Simulation summary

- cubic Al1 As7 (space group P213, cubic): r2SCAN+rVV10 magnetic moment 0.00 Bohr magnetons per atom
- W5Ge3 (space group I4/mcm): PBEsol magnetic moment 0.00 Bohr magnetons per atom
- orthorhombic O5 Sr2 W1 (space group Pnma, orthorhombic): r2SCANh magnetic moment 0.00 Bohr magnetons per atom
- tetragonal Cd2 Cu13 Sn3 (space group I-4m2, tetragonal): r²SCAN magnetic moment 0.00 Bohr magnetons per atom
- rhombohedral Mg5 Sb2 Si1 (space group R-3m, rhombohedral): r2SCAN+rVV10 magnetic moment 0.00 Bohr magnetons per atom
- orthorhombic Ag2 Ca1 Si2 (space group Pmma, orthorhombic): r²SCAN magnetic moment 0.00 Bohr magnetons per atom
- Al6As4O15 (space group P-1): HSEsol magnetic moment 0.00 Bohr magnetons per atom
- cubic In2 O4 Sr1 (space group Fd-3m, cubic): HSE06 magnetic moment 0.00 Bohr magnetons per atom
- HfGeO4 (space group I41/a): r2SCAN+rVV10 magnetic moment 0.00 Bohr magnetons per atom
- rhombohedral O1 Zr3 (space group R-3c, rhombohedral): r²SCAN magnetic moment 0.00 Bohr magnetons per atom
- tetragonal Al1 Cd2 Na1 Te4 (space group I-42m, tetragonal): r²SCAN magnetic moment 0.00 Bohr magnetons per atom
- hexagonal Ba3 Ce3 La2 O12 (space group P-62m, hexagonal): r²SCAN magnetic moment 0.00 Bohr magnetons per atom
- Mg2Cd8Sb3As17 (space group C2): r2SCAN+rVV10 magnetic moment 0.00 Bohr magnetons per atom
- cubic Ge2 Ra1 Se2 Te3 (space group Fd-3m, cubic): r2SCAN+rVV10 magnetic moment 0.00 Bohr magnetons per atom
- orthorhombic Hf2 Mg1 N3 (space group Immm, orthorhombic): r²SCAN magnetic moment 0.00 Bohr magnetons per atom
- tetragonal Br1 F24 In4 K1 P4 (space group I4, tetragonal): r2SCAN+rVV10 magnetic moment 0.00 Bohr magnetons per atom
- tetragonal Ge6 N11 Y3 (space group P4bm, tetragonal): r2SCANh magnetic moment 0.00 Bohr magnetons per atom
- rhombohedral In1 Lu1 S2 (space group R-3m, rhombohedral): r2SCAN+rVV10 magnetic moment 0.00 Bohr magnetons per atom
- trigonal Al3 In3 S12 Sc2 (space group P312, trigonal): r²SCAN magnetic moment 0.00 Bohr magnetons per atom
- CsCl-type MnRh: r²SCAN (remark: the magnetic order is undecided) magnetic moment 0.00 Bohr magnetons per atom
- tetragonal Al1 Ir4 Sc3 (space group P4/mmm, tetragonal): PBEsol magnetic moment 0.00 Bohr magnetons per atom
- orthorhombic Ge1 Ta2 (space group Pnma, orthorhombic): r²SCAN magnetic moment 0.00 Bohr magnetons per atom
- KTe2 (space group I4/mmm): r2SCAN+rVV10 magnetic moment 0.00 Bohr magnetons per atom
- orthorhombic N2 Ta1 W1 (space group Pnma, orthorhombic): r²SCAN magnetic moment 0.00 Bohr magnetons per atom
- tetragonal As1 Te1 Zr1 (space group P4/nmm, tetragonal): r2SCAN+D4 magnetic moment 0.00 Bohr magnetons per atom
- chalcopyrite BeSiN2: r2SCANh magnetic moment 0.00 Bohr magnetons per atom
- monoclinic Co4 Sb9 Sn3 Y1 (space group Cm, monoclinic): r2SCAN+rVV10 magnetic moment 0.00 Bohr magnetons per atom
- tetragonal B1 Pt3 Sc1 (space group P4mm, tetragonal): PBEsol magnetic moment 0.00 Bohr magnetons per atom
- orthorhombic ordered Cd0.5Zn0.5O (space group Pmc21, orthorhombic): r²SCAN magnetic moment 0.00 Bohr magnetons per atom
- tetragonal Bi1 Na3 Nd1 (space group P4/nmm, tetragonal): r²SCAN (remark: 4f moments left out) magnetic moment 0.00 Bohr magnetons per atom
- trigonal As1 Ge1 Si2 (space group P-3m1, trigonal): r2SCAN+D4 magnetic moment 0.00 Bohr magnetons per atom
- triclinic H2 O9 Se4 (space group P1, triclinic): r2SCAN+rVV10 magnetic moment 0.00 Bohr magnetons per atom